DFT results

When Li_Zn–Li_i in zincite (OZn) (charge 0, Cs symmetry, local vibrational mode: the 5th highest of 8, shared by the defect's Li and Li, in a phonon gap) is calculated with DFT-r2SCAN (remark: the structure may be metastable in r2SCAN), the share of the mode's kinetic energy (on the defect's Li with the shorter distance to its nearest O) is 0.38, the share of the mode's kinetic energy (on the defect's Li with the longer distance to its nearest O) is 0.16, the share of the mode's kinetic energy (on an O 1.95 Å from the defect's Li, the higher in share of 2 such) is 0.09, the share of the mode's kinetic energy (on an O 1.95 Å from the defect's Li, the lower in share of 2 such) is 0.07, the share of the mode's kinetic energy (on a Zn 2.56 Å from the defect's Li) is 0.02 and the share of the mode's kinetic energy (on an O 1.82 Å from the defect's Li) is 0.02.
When Fe_Ga–Li_i in hexagonal GaN (charge 0, Cs symmetry, local vibrational mode: the highest of 6) is calculated with DFT-r2SCAN, the share of the mode's kinetic energy (on the defect's Li) is 0.43, the share of the mode's kinetic energy (on an N 1.88 Å from the defect's Li, the higher in share of 2 such) is 0.23, the share of the mode's kinetic energy (on an N 1.88 Å from the defect's Li, the lower in share of 2 such) is 0.22 and the angle of the motion from the c axis (for the defect's Li) is 90 degrees.